polar orthorhombic (Pca21) Hf$_{0.5}$Zr$_{0.5}$O$_{2}$, (101) film, 0% epitaxial strain, one Hf$_{16}$Zr$_{16}$O$_{64}$ SQS supercell by r2SCAN+rVV10 => average dynamical charge of Hf, Born (transverse) 5.25 e, average dynamical charge of Zr, Born (transverse) 5.33 e, average dynamical charge of O, Born (transverse) -2.65 e
HfO$_{2}$ in the tetragonal P42/nmc phase with 3.12% anion-site N substitution and compensating vacancies on 1.56% of the O sites, epitaxially constrained to the polar phase's -2% biaxially strained (111) plane, in its own most stable orientation, Hf$_{32}$O$_{61}$N$_{2}$ cell by r2SCAN+rVV10 (remark: the tetragonal cell is distorted, and is tetragonal only on average) => average dynamical charge of Hf, Born (transverse) 5.18 e, average dynamical charge of O, Born (transverse) -2.61 e, average dynamical charge of N, Born (transverse) -3.23 e
polar orthorhombic (Pca21) HfO$_{2}$, (011)-oriented film, 0% biaxial strain by r2SCAN+rVV10 => average dynamical charge of Hf, Born (transverse) 5.20 e, average dynamical charge of O, Born (transverse) -2.60 e
m-HfO$_{2}$ (space group P21/c) with uncompensated oxygen vacancies at 1.56% of oxygen sites, epitaxially constrained to the polar phase's -2% biaxially strained (111) plane, in its own most stable orientation, Hf$_{32}$O$_{63}$ cell by r2SCAN+rVV10 (remark: the monoclinic phase is strongly distorted) => average dynamical charge of Hf, Born (transverse) 5.13 e, average dynamical charge of O, Born (transverse) -2.61 e
monoclinic (P21/c) Hf0.5Zr0.5O2 with uncompensated vacancies on 3.12% of the O sites, clamped to the polar phase's (001) plane at +2% biaxial strain, in its own lowest orientation, one quasi-random Hf16Zr16O62 cell by r2SCAN+rVV10 => average dynamical charge of Hf, Born (transverse) 5.27 e, average dynamical charge of Zr, Born (transverse) 5.00 e, average dynamical charge of O, Born (transverse) -2.65 e
t-Hf$_{0.75}$Zr$_{0.25}$O$_{2}$ (space group P42/nmc) with uncompensated vacancies on 4.69% of the O sublattice, unstressed, disorder represented by a single Hf$_{24}$Zr$_{8}$O$_{61}$ quasirandom cell by r2SCAN+rVV10 => average dynamical charge of Hf, Born (transverse) 5.38 e, average dynamical charge of Zr, Born (transverse) 4.64 e, average dynamical charge of O, Born (transverse) -2.72 e